DFT results

## hexagonal GdPdAl, (10-10) facet, t_film = 6.2 Å
optPBE-vdW results
net magnetization: 2.34 μ_B/atom

## AgC4N3 in Ima2
SevenNet-0+D3(BJ) (machine-learned potential) results
remark: doubtful: it relaxed to a cell whose proportions differ from the given one's by over 8%
E_form: 0.41 eV/atom

## intermetallic Ba8Ca in I4/mmm, (0 0 1) facet, t_film = 9.4 Å
PET-MAD-S 1.6 (machine-learned potential) results
surface formation energy: 0.31 J m-2

## SnSi8C in Cm, neutral silicon vacancy (site 7 of 8), 30-atom host supercell
DFT (r2SCAN) results
mean outward NN displacement Δr around the defect: -0.594 angstrom
max. displacement of host atoms: 2.103 angstrom

## Ca3Nb3Ir6Al2Zn in F222
r²SCAN-L results
remark: doubtful: it includes the strain energy of another functional's geometry
mixing energy relative to CaNbIr2Al and CaNbIr2Zn in the I-4m2 structure: -6.076 meV/atom

## Hf3TiS4Se4, Te substituting for S (site 4 of 4) in a sheet, 1 in 12
hybrid DFT (HSE06) results
E_vac − E_CBM: 5.13 eV

## Hf3Co2Au3 in P-62m
DFT (PBEsol) results
DOS near E_F (about ±0.2 eV): 0.598 states/eV per atom
arithmetic mean of the Voigt and Reuss shear moduli: 73.10 GPa
Young's modulus (Voigt–Reuss–Hill average): 192.3 GPa
C11: 291.5 GPa
C12: 123.8 GPa
C13: 129.0 GPa

## Ca2AlGeAs in P21/m, (0 1 0) facet, t_film = 4.2 Å
hybrid DFT (HSE06) results
surface formation energy: 0.86 J m-2

## BaSrRhGe (barium strontium rhodium germanide) in R3m, neutral barium vacancy, supercell size: 28 atoms, reference: pure elements
r²SCAN+SOC results
remark: doubtful: it includes the strain energy of another functional's geometry
defect formation energy: 2.03 eV

## hexagonal yttrium sesquioxide in P-3m1, phosphorus atom occupying an oxygen lattice site (6-fold site), 1 in every 27 substituted
DD-PBE0 results
calculated maximum gap around the Fermi energy: 2.666 eV
calculated electronic gap between occupied and empty levels: 1.940 eV
net μ_spin per cell: 1 μ_B
largest local spin magnetic moment μ_spin: 0.576 μ_B
measured: undoped Y2O3 (cubic, Ia-3): band gap = 5.6 eV

## intermetallic Ta5Nb5W2 in C2/m, vanadium atom occupying a tantalum lattice site (next to 6 Nb, 6 Ta and 2 W), 1 in every 15 substituted
DFT (r2SCAN) results
a-axis lattice constant: 9.813 angstrom
cell length b: 4.611 angstrom
c-axis lattice parameter: 9.802 angstrom
mean distance between the dopant and its 14 nearest neighbours: 2.990 angstrom
relative change in volume per atom: -0.727 %

## intermetallic Sr2MgAg in P4/mmm, (1 1 0) facet, t_film = 11.1 Å
DFT (PBEsol) results
remark: doubtful
DOS near E_F (about ±0.2 eV): 0.766 states/eV per atom

## Zr5Te4 (zirconium telluride) in I4/m, rhenium atom occupying a zirconium lattice site (12-fold site), 1 in every 15 substituted
hybrid DFT (HSE06) results
DOS near E_F (about ±0.4 eV): 0.417 states/eV per atom

## Zn8S7Se in P-4m2, cadmium atom occupying a zinc lattice site (site 2 of 4), dopant: Cd, 12.5%
hybrid DFT (HSE06) results
calculated maximum gap around the Fermi energy: 2.778 eV
calculated electronic gap between occupied and empty levels: 2.778 eV

## Nb2Mn3Rh in P63/mmc, neutral Mn vacancy, 36-atom cell
DFT (r2SCAN) results
remark: doubtful: the result may have an error that comes from the set-up or the analysis
mean outward NN displacement Δr around the defect: -0.091 angstrom

## Al6AsP5 in R3
DFT (r2SCAN) results
density ρ: 2.598 g/cm³
mean NN distance: 2.374 angstrom
a-axis lattice constant: 6.729 angstrom
c-axis lattice parameter: 19.16 angstrom
mean separation ⟨d⟩ between aluminum and its 4 closest neighbors: 2.384 angstrom

## intermetallic Co3Ag2Al in C2/m, (1 0 0) facet, t_film = 4.1 Å
WC results
work function φ: 3.94 eV

## intermetallic IrCo6Ni5 in Cmmm, copper atom occupying a cobalt lattice site (next to 4 Co, 2 Ir and 6 Ni), 1 in every 18 substituted
DFT (PBEsol) results
ΔE_sub: 0.18 eV

## intermetallic Ta5Co in C2/m, (1 0 0) facet, t_film = 4.8 Å
DFT (r2SCAN) results
remark: doubtful
work function φ: 3.84 eV

## Ge2Si5C5Sn2 in R3m, aluminum atom occupying a germanium lattice site (site 2 of 2), 1 in every 6 substituted
DFT (r2SCAN) results
a-axis lattice constant: 3.407 angstrom
c-axis lattice parameter: 61.24 angstrom
mean distance between the dopant and its 4 nearest neighbours: 2.320 angstrom
relative change in volume per atom: -0.035 %

## Li2AgAsS4 in I-42m
GAM results
remark: doubtful: it includes the strain energy of another functional's geometry
E_form: -0.53 eV/atom

## Cs6AlSb3 (cesium aluminum antimonide) in P21/m
DFT (r2SCAN) results
closest atom–atom distance: 2.627 angstrom

## Sn2AsTe in R-3m, I substituting for Te, 1 in 7
DFT (r2SCAN) results
a-axis lattice constant: 4.252 angstrom
c-axis lattice parameter: 21.45 angstrom
mean distance between the dopant and its 6 nearest neighbours: 3.294 angstrom
relative change in volume per atom: 1.674 %

## Al3B2As5 in Imm2, (1 0 0) facet, t_film = 3.7 Å
hybrid DFT (HSE06) results
ionization energy: 5.93 eV